DFT results

Compound & System & Theory & Remark & log10 uptake rate on W(110) minus log10 uptake rate on Si3N4 at 150 °C & log10 uptake rate on W(110) minus log10 uptake rate on Si3N4 at 250 °C & log10 uptake rate on W(110) minus log10 uptake rate on Si3N4 at 350 °C \\
\hline
clean W(110) vs. a-Si3N4 bearing 4.3 NH2/nm² and 4.3 NH/nm² & initial uptake of tetrakis(tert-butoxo)hafnium after the inhibitor acetylacetone (enol) (100 Pa; a layer with a one-molecule gap in each cell wherever it stays), precursor at 10 Pa & transition-state theory on r2SCAN+rVV10 (no better than guessing on published processes) & this method missed its lab check on sticking probabilities; first steps on ideal surfaces, not a film's selectivity; one patch of a glass that a learned potential made; the slab has a lower form; this approach missed its lab check on selectivity; uptake on W(110) is rough & -4.0 & -4.1 & -3.5 \\